Calculated properties

When a neutral Zn antisite on the Cd site (ZnCd) in ZnCdC₂O₆ in R3̄, #148 (40-atom host supercell) is calculated with PBE+D3, the calculated largest energy gap near the Fermi level is 3.035 eV and the calculated ε(lowest unoccupied) − ε(highest occupied) is 3.035 eV. We ran PBEsol on Cd substituting for Bi (CdBi) in a sheet of BiSbSeTe₂ (1/4 substitution) (remark: doubtful) and found that its WF is 5.24 eV. When MgCd₂Zn₃O₆ in P3m1, #156 is calculated with HSE06@PBE, the calculated largest energy gap near the Fermi level is 1.763 eV and the calculated ε(lowest unoccupied) − ε(highest occupied) is 1.763 eV. When In substituting for Zn in Zn4TeSe3 in P-43m (1 in 16) is calculated with PBEsol (remark: doubtful: it includes the strain energy of another functional's geometry), the substitution energy E_sub is 1.02 eV. We ran PBE on O substituting for N (ON) (site 1 of 2) in beta-Si₃N₄ (12.5% O substitution) and found that its calculated largest energy gap near the Fermi level is 3.822 eV and its calculated ε(lowest unoccupied) − ε(highest occupied) is 0.000 eV. In the lab, undoped Si3N4 (amorphous) shows a band gap of 5.0 eV (298 K). When a two-dimensional structure of InGaSe₂ in R3m, #160 (4 layers thick) is calculated with PBEsol+D3 (remark: doubtful), the electron affinity (EA) is 4.18 eV. We ran PET-MAD-S 1.6 (machine-learned potential) on the (0001) surface of rhombohedral Sb in R3̄m, #166 (thickness t = 3.7 Å) and found that its γ_surf is 0.16 J/m². We ran PBE on Sn₂GeSi in P3m1, #156 and found that its atomic volume is 28.8 Å^3/atom. We ran PBE+D3(BJ) on SnGe₂ in C2/m, #12 (remark: doubtful: it includes the strain energy of another functional's geometry) and found that its enthalpy of formation is 0.04 eV/atom. When the (110) surface of Ti₂CN in P4/mmm, #123 (thickness t = 8.5 Å) is calculated with PBE (remark: doubtful: it includes the strain energy of another functional's geometry), the γ_surf is 1.33 J/m². We ran PBEsol on the (010) surface of HfTiSi4 in Amm2 (5.4 Å film) and found that its WF is 4.54 eV. When the (001) surface of rock-salt NaF in Fm-3m (6.9 Å film) is calculated with HSE06@PBE, the calculated lowest direct bandgap is 7.676 eV. Measurements on bulk NaF (Fm-3m) find a band gap of 12.0 eV (298 K, approximate value). When Cs substituting for Ba (CsBa) in BaCr₂As₂ in I4/mmm, #139 (1/5 substitution) is calculated with PBE, the DOS within ~0.4 eV of EF is 0.663 states/eV per atom, the net spin magnetic moment per cell is 0.001 Bohr magnetons and the highest spin magnetic moment among all atomic sites is 2.462 Bohr magnetons. When a neutral Se vacancy (VSe) in LiAlSe₂ in R3̄m, #166 (28 atoms per supercell, pure elements as reference) is calculated with PBEsol (remark: doubtful: it includes the strain energy of another functional's geometry), the defect formation energy is 3.61 eV. We ran PBE0@PBE on a two-dimensional structure of Sn₃PtSe₈ in C2/m, #12 (1 ML) and found that its electron affinity (EA) is 4.46 eV. When a sheet of Mo2S3Se is calculated with r2SCAN (remark: doubtful), the electron affinity (EA) is 4.09 eV.